Simulation summary

SevenNet-0 (machine-learned potential) predicts that AgZn4 (I4/m) has a volume of 15.4 Å³ per atom.

MEAM (force field) gives CoNiAl12 (P-1) a volume of 15.3 Å³ per atom.